r2SCAN run on WMn4Ru (F-43m, no. 216) finished: avg. Bader vol. (W) = 16.0 Å3, avg. Bader vol. (Mn) = 10.7 Å3, avg. Bader vol. (Ru) = 16.6 Å3
r2SCAN run on BiPd3O6 (Cmmm, no. 65) finished: avg. Bader vol. (Bi) = 16.6 Å3, avg. Bader vol. (Pd) = 13.8 Å3, avg. Bader vol. (O) = 11.0 Å3
r2SCAN run on Sr2CaWN4 (Pmn21) finished: avg. Bader vol. (Sr) = 19.3 Å3, avg. Bader vol. (Ca) = 14.3 Å3, avg. Bader vol. (W) = 13.2 Å3, avg. Bader vol. (N) = 20.5 Å3
r2SCAN+rVV10 run on BaSrMgP2 (Cmc21, no. 36) finished: avg. Bader vol. (Ba) = 30.1 Å3, avg. Bader vol. (Sr) = 19.5 Å3, avg. Bader vol. (Mg) = 7.1 Å3, avg. Bader vol. (P) = 42.3 Å3
r2SCAN run on Sr2PdSnO6 (P21/c) finished: avg. Bader vol. (Sr) = 15.6 Å3, avg. Bader vol. (Pd) = 10.8 Å3, avg. Bader vol. (Sn) = 9.6 Å3, avg. Bader vol. (O) = 12.7 Å3
r2SCAN run on Sc3TiAl4 (P4/mmm, no. 123) finished: avg. Bader vol. (Sc) = 12.6 Å3, avg. Bader vol. (Ti) = 13.6 Å3, avg. Bader vol. (Al) = 24.0 Å3
r2SCAN+U+rVV10 run on RbNaFe2I8 (P-3, no. 147) finished: avg. Bader vol. (Rb) = 34.5 Å3, avg. Bader vol. (Na) = 9.9 Å3, avg. Bader vol. (Fe) = 14.2 Å3, avg. Bader vol. (I) = 51.4 Å3
r2SCAN run on Sr2ZrTiO6 (Fm-3m, no. 225) finished: avg. Bader vol. (Sr) = 16.5 Å3, avg. Bader vol. (Zr) = 9.6 Å3, avg. Bader vol. (Ti) = 6.6 Å3, avg. Bader vol. (O) = 13.5 Å3
r2SCAN run on Ag2Mg2AsO6 (C2/m, no. 12) finished: avg. Bader vol. (Ag) = 18.8 Å3, avg. Bader vol. (Mg) = 4.6 Å3, avg. Bader vol. (As) = 5.9 Å3, avg. Bader vol. (O) = 13.4 Å3
r2SCAN run on La2Ir3PdGa4 (P-4m2, no. 115) finished: avg. Bader vol. (La) = 20.8 Å3, avg. Bader vol. (Ir) = 24.5 Å3, avg. Bader vol. (Pd) = 19.3 Å3, avg. Bader vol. (Ga) = 13.9 Å3
r2SCAN+rVV10 run on C13H11N3O2S (P-1, no. 2) finished: avg. Bader vol. (C) = 10.6 Å3, avg. Bader vol. (H) = 6.6 Å3, avg. Bader vol. (O) = 17.7 Å3, avg. Bader vol. (N) = 12.8 Å3, avg. Bader vol. (S) = 5.9 Å3
r2SCAN run on Ba2Pt4GaSb3 (P-4m2, no. 115) finished: avg. Bader vol. (Ba) = 24.9 Å3, avg. Bader vol. (Pt) = 25.3 Å3, avg. Bader vol. (Ga) = 16.4 Å3, avg. Bader vol. (Sb) = 22.5 Å3
r2SCAN+rVV10 run on Cs3USe4 (P2/c) finished: avg. Bader vol. (Cs) = 40.5 Å3, avg. Bader vol. (U) = 20.4 Å3, avg. Bader vol. (Se) = 40.5 Å3
r2SCAN run on YScO3 (R-3, no. 148) finished: avg. Bader vol. (Y) = 12.7 Å3, avg. Bader vol. (Sc) = 8.6 Å3, avg. Bader vol. (O) = 14.6 Å3
r2SCAN+U run on SrBiFeO4 (P21/m, no. 11) finished: avg. Bader vol. (Sr) = 18.2 Å3, avg. Bader vol. (Bi) = 23.0 Å3, avg. Bader vol. (Fe) = 9.4 Å3, avg. Bader vol. (O) = 16.9 Å3
r2SCAN run on Eu(SO4)(OH) (P21/c, no. 14) finished: avg. Bader vol. (Eu) = 14.7 Å3, avg. Bader vol. (H) = 2.3 Å3, avg. Bader vol. (S) = 3.3 Å3, avg. Bader vol. (O) = 13.8 Å3
r2SCAN+U run on Ca3Cr3(AsO4)4 (P21/c, no. 14) finished: avg. Bader vol. (Ca) = 12.4 Å3, avg. Bader vol. (Cr) = 11.6 Å3, avg. Bader vol. (As) = 7.8 Å3, avg. Bader vol. (O) = 15.8 Å3
r2SCAN+U run on Ba4Y2Cu5FeO14 (Cmmm, no. 65) finished: avg. Bader vol. (Ba) = 22.0 Å3, avg. Bader vol. (Y) = 11.8 Å3, avg. Bader vol. (Cu) = 10.2 Å3, avg. Bader vol. (Fe) = 12.2 Å3, avg. Bader vol. (O) = 12.4 Å3
r2SCAN+rVV10 run on C12H10Cl2N2S2 (Cc, no. 9) finished: avg. Bader vol. (C) = 10.2 Å3, avg. Bader vol. (H) = 5.3 Å3, avg. Bader vol. (N) = 16.0 Å3, avg. Bader vol. (S) = 25.3 Å3, avg. Bader vol. (Cl) = 29.5 Å3
r2SCAN run on Ti3MoNi (Cmcm, no. 63) finished: avg. Bader vol. (Ti) = 11.8 Å3, avg. Bader vol. (Mo) = 21.3 Å3, avg. Bader vol. (Ni) = 17.5 Å3
r2SCAN+U run on Sr2FeTiO6 (P4/mmm, no. 123) finished: avg. Bader vol. (Sr) = 15.3 Å3, avg. Bader vol. (Fe) = 6.7 Å3, avg. Bader vol. (Ti) = 6.6 Å3, avg. Bader vol. (O) = 12.2 Å3
r2SCAN+rVV10 run on MgPTe3 (C2/m) finished: avg. Bader vol. (Mg) = 6.7 Å3, avg. Bader vol. (P) = 18.6 Å3, avg. Bader vol. (Te) = 42.4 Å3
r2SCAN run on Zn2Sn2As3N (C2, no. 5) finished: avg. Bader vol. (Zn) = 14.7 Å3, avg. Bader vol. (Sn) = 21.6 Å3, avg. Bader vol. (As) = 28.4 Å3, avg. Bader vol. (N) = 15.6 Å3
r2SCAN run on Mg2PdZn3 (R-3m, no. 166) finished: avg. Bader vol. (Mg) = 6.5 Å3, avg. Bader vol. (Pd) = 26.4 Å3, avg. Bader vol. (Zn) = 18.7 Å3
r2SCAN+rVV10 run on CsGdMgS3 (Cmcm, no. 63) finished: avg. Bader vol. (Cs) = 38.1 Å3, avg. Bader vol. (Gd) = 16.8 Å3, avg. Bader vol. (Mg) = 6.0 Å3, avg. Bader vol. (S) = 36.5 Å3
r2SCAN run on rock-salt PuP finished: avg. Bader vol. (Pu) = 20.7 Å3, avg. Bader vol. (P) = 26.2 Å3
r2SCAN run on CaAu11Si (C2/m, no. 12) finished: avg. Bader vol. (Ca) = 14.2 Å3, avg. Bader vol. (Au) = 19.8 Å3, avg. Bader vol. (Si) = 11.8 Å3
r2SCAN run on Cu3Ag (C2/m, no. 12) finished: avg. Bader vol. (Cu) = 12.0 Å3, avg. Bader vol. (Ag) = 15.8 Å3
r2SCAN run on Ti2IrCu (Fm-3m) finished: avg. Bader vol. (Ti) = 9.6 Å3, avg. Bader vol. (Ir) = 24.7 Å3, avg. Bader vol. (Cu) = 14.4 Å3
r2SCAN run on Ru2Rh4Pt3 (C2/m, no. 12) finished: avg. Bader vol. (Ru) = 13.0 Å3, avg. Bader vol. (Rh) = 13.7 Å3, avg. Bader vol. (Pt) = 15.7 Å3
r2SCAN+rVV10 run on Ge(NH2)2F2 (C2/m, no. 12) finished: avg. Bader vol. (Ge) = 6.5 Å3, avg. Bader vol. (N) = 13.3 Å3, avg. Bader vol. (H) = 2.8 Å3, avg. Bader vol. (F) = 13.8 Å3
r2SCAN run on CrMn2Fe4 (P1, no. 1) finished: avg. Bader vol. (Cr) = 11.9 Å3, avg. Bader vol. (Mn) = 12.3 Å3, avg. Bader vol. (Fe) = 12.6 Å3